AuInMg (F4̄3m) was studied in r²SCAN+rVV10, where its density equals 8.42 g/cm³, its energy above competing phases equals -28 meV/atom, its cohesive energy equals 3.19 eV/atom and its states at Fermi level equals 0.37 per eV per atom.

Within r2SCAN meta-GGA, scheelite-type barium tungstate is found to have a density of 6.33 g/cm³, an energy above competing phases of -91 meV/atom and a cohesive energy of 6.44 eV/atom. Measurements on it find a density of 6.4 g/cm³ (tetragonal).

Bi2CdTe4 (R-3m) (no spin) was studied in r²SCAN+rVV10, where its density equals 7.51 g/cm³ and its cohesive energy equals 2.67 eV/atom.

Cs₃IO (Pm3̄m) was studied in r²SCAN+rVV10, where its density equals 4.62 g/cm³ and its cohesive energy equals 2.76 eV/atom.

Within r2SCAN meta-GGA, lithium oxalate (P2₁/c) is found to have a density of 2.27 g/cm³, an energy above competing phases of 63 meV/atom and a cohesive energy of 5.41 eV/atom.

Within r2SCAN meta-GGA, Rb₂S₄Zn₃ (Ibam) is found to have a density of 3.81 g/cm³, an energy above competing phases of -25 meV/atom and a cohesive energy of 3.13 eV/atom.

AgZn₄ (P2₁/m) was studied in r2SCAN meta-GGA, where its density equals 8.38 g/cm³, its energy above competing phases equals 5 meV/atom, its cohesive energy equals 1.78 eV/atom and its states at Fermi level equals 0.20 per eV per atom.

W5CoB18 (P3m1) was studied in r2SCAN meta-GGA, where its density equals 9.00 g/cm³, its energy above competing phases equals 102 meV/atom, its cohesive energy equals 6.68 eV/atom and its states at Fermi level equals 0.27 per eV per atom.

Eu₃O₅Ti₂ (Immm) was studied in r2SCAN meta-GGA, where its density equals 7.39 g/cm³, its energy above competing phases equals 14 meV/atom, its cohesive energy equals 5.97 eV/atom and its states at Fermi level equals 0.25 per eV per atom.

Within r2SCAN meta-GGA, Ag₁₇PPt₉ (R3m) (nonmagnetic calculation) is found to have a density of 13.47 g/cm³, a cohesive energy of 3.88 eV/atom and a states at Fermi level of 0.43 per eV per atom.

Al₃C₄Zr₂ (P6₃/mmc) was studied in DFT (PBEsol), where its density equals 4.85 g/cm³, its energy above competing phases equals -12 meV/atom and its states at Fermi level equals 0.11 per eV per atom. In experiments on Al3C4Zr2 (P63mc), the density is 4.73 g/cm³ (ceramic).

Within r2SCAN meta-GGA, AgNZr₃ (Cmcm) is found to have a density of 7.42 g/cm³, an energy above competing phases of -7 meV/atom, a cohesive energy of 5.83 eV/atom and a states at Fermi level of 0.66 per eV per atom.

Within r2SCAN meta-GGA, N₃Ti₂Y (Immm) is found to have a density of 5.66 g/cm³, an energy above competing phases of 177 meV/atom, a cohesive energy of 6.41 eV/atom and a states at Fermi level of 0.41 per eV per atom.

Within r²SCAN+rVV10, zirconium trisulfide (P2₁/m) is found to have a density of 3.72 g/cm³, an energy above competing phases of -92 meV/atom and a cohesive energy of 5.24 eV/atom. Experiment gives it a density of 3.66 g/cm³ (monoclinic, 298 K).

magnesite (magnesium carbonate) (R3̄c) was studied in r²SCAN+U, where its density equals 3.02 g/cm³ and its energy above competing phases equals -150 meV/atom. In experiments on it, the density is 3.05 g/cm³ (magnesite, approximate specific gravity of mineral).

NiPt₂Sn (I4/mmm) was studied in r2SCAN meta-GGA, where its density equals 15.54 g/cm³, its energy above competing phases equals 60 meV/atom, its cohesive energy equals 5.13 eV/atom and its states at Fermi level equals 0.45 per eV per atom.

Within DFT-LDA, Bi3TeS6 (P21/m) is found to have a density of 6.27 g/cm³, an energy above competing phases of 73 meV/atom and a states at Fermi level of 0.06 per eV per atom.

Gd₃Pd₂Tl₃ (P6̄2m) was studied in r2SCAN meta-GGA, where its density equals 11.07 g/cm³, its energy above competing phases equals 6 meV/atom, its cohesive energy equals 3.95 eV/atom and its states at Fermi level equals 0.56 per eV per atom.

strontium aluminate (Cmcm) was studied in r2SCAN meta-GGA, where its density equals 4.74 g/cm³, its energy above competing phases equals 232 meV/atom and its cohesive energy equals 6.00 eV/atom.

Within r²SCAN+rVV10, GaInTe (R3̄m) is found to have a density of 5.96 g/cm³, an energy above competing phases of 136 meV/atom, a cohesive energy of 2.88 eV/atom and a states at Fermi level of 0.36 per eV per atom.

Within r2SCAN meta-GGA, Co3Ge2Si (P1) is found to have a density of 8.42 g/cm³, an energy above competing phases of 79 meV/atom, a cohesive energy of 4.58 eV/atom and a states at Fermi level of 0.20 per eV per atom.

pyrite platinum diphosphide was studied in r²SCAN+rVV10, where its density equals 9.16 g/cm³ and its cohesive energy equals 5.20 eV/atom. As measured, it has a density of 9.01 g/cm³ (298 K).

Within r2SCAN meta-GGA, HfN₂Ta (Pbcm) is found to have a density of 14.53 g/cm³, an energy above competing phases of 102 meV/atom, a cohesive energy of 7.51 eV/atom and a states at Fermi level of 0.28 per eV per atom.

Na₃O₆Sr₂Ta (C2/m) was studied in r2SCAN meta-GGA, where its density equals 5.05 g/cm³, its energy above competing phases equals 22 meV/atom and its cohesive energy equals 5.30 eV/atom.